First-principles data

monoclinic Cl₆FeK₂Li (space group P2₁/c) | r2SCAN+U+rVV10 | ρ_calc 2.51 g/cm3
monoclinic Cl₂HfO (space group P2₁/m) | r2SCAN+rVV10 | ρ_calc 5.43 g/cm3 | E_hull (compound itself excluded from the hull) 99 meV per atom | cohesive energy of the solid 5.74 eV/atom
orthorhombic O₆TaWZn (space group Cmmm) | r2SCAN meta-GGA | ρ_calc 8.70 g/cm3 | E_hull (compound itself excluded from the hull) 43 meV per atom | cohesive energy of the solid 6.24 eV/atom
cubic lead(II) bromide (space group Fm-3m) | r2SCAN+rVV10 | ρ_calc 6.23 g/cm3 | cohesive energy of the solid 3.03 eV/atom; vs experimental value: PbBr2 (Pnma): cohesive energy 2.4 eV per atom; PbBr2 (orthorhombic, Pnma): density 6.63 g/cm³
rhombohedral gadolinium monochloride (space group R-3m) | r2SCAN meta-GGA | ρ_calc 5.42 g/cm3 | E_hull (compound itself excluded from the hull) -6 meV per atom | cohesive energy of the solid 4.44 eV/atom | N(E_F) 0.20 per eV per atom
NaLiBe2N2 (space group C2221) | r2SCAN+rVV10 | ρ_calc 2.01 g/cm3 | E_hull (compound itself excluded from the hull) 44 meV per atom | cohesive energy of the solid 4.21 eV/atom
monoclinic Br₂FeI₂Rb₂ (space group P2) | r2SCAN+U | ρ_calc 3.01 g/cm3 | E_hull (compound itself excluded from the hull) 35 meV per atom
NiTa2S5 (space group Cmcm) | r2SCAN+rVV10 | ρ_calc 6.12 g/cm3 | E_hull (compound itself excluded from the hull) 1 meV per atom | cohesive energy of the solid 5.69 eV/atom | N(E_F) 0.10 per eV per atom
monoclinic Be₂Cl₃H (space group C2) | r2SCAN+rVV10 | ρ_calc 1.89 g/cm3 | cohesive energy of the solid 3.60 eV/atom
LiCu3O2 (space group Ibam) | r2SCAN meta-GGA | ρ_calc 5.81 g/cm3 | E_hull (compound itself excluded from the hull) 13 meV per atom | cohesive energy of the solid 4.06 eV/atom
half-Heusler PtSnTi | r2SCAN meta-GGA | ρ_calc 10.14 g/cm3 | E_hull (compound itself excluded from the hull) -263 meV per atom | cohesive energy of the solid 5.48 eV/atom
Gd3WO6Cl3 (space group P63/m) | r2SCAN meta-GGA | ρ_calc 7.45 g/cm3 | E_hull (compound itself excluded from the hull) -13 meV per atom | cohesive energy of the solid 6.24 eV/atom
cubic Ag₈In₅Mg₃ (space group Pm-3m), spin-paired calculation | r2SCAN meta-GGA | ρ_calc 8.19 g/cm3 | cohesive energy of the solid 2.61 eV/atom | N(E_F) 0.22 per eV per atom
tetragonal As₂Pt₂Sr (space group P4/nmm) | DFT (PBE) | ρ_calc 10.17 g/cm3 | E_hull (compound itself excluded from the hull) 41 meV per atom | cohesive energy of the solid 4.48 eV/atom | N(E_F) 0.61 per eV per atom
cubic disodium chromate (space group Fd-3m) | r2SCAN+U | ρ_calc 3.13 g/cm3 | E_hull (compound itself excluded from the hull) 28 meV per atom; vs experimental value: Na2CrO4 (Cmcm): density 2.7 g/cm³
cubic scandium trihydride (space group Fm-3m) | r2SCAN meta-GGA | ρ_calc 2.98 g/cm3 | E_hull (compound itself excluded from the hull) 114 meV per atom | cohesive energy of the solid 3.25 eV/atom | N(E_F) 0.19 per eV per atom